| compound | symmetry | functional | result |
|---|---|---|---|
| orthorhombic CoRhFeGa | #47 | DFT (PBEsol) | density of electronic states g(E) within roughly 0.4 eV on either side of the Fermi level 0.717 states/eV per atom; spin polarisation of the electronic states near the Fermi level -37.46 %; highest zone-center phonon frequency of the computed cell 307.3 cm^-1; maximum local spin moment 2.931 μ_B; excess enthalpy over a mechanical mixture of P4/mmm Co2FeGa and P4/mmm Rh2FeGa 33.08 meV atom⁻¹ |
| orthorhombic ScNi4In | #65 | vdW-DF3-opt1 | density of electronic states g(E) within roughly 0.4 eV on either side of the Fermi level 0.821 states/eV per atom |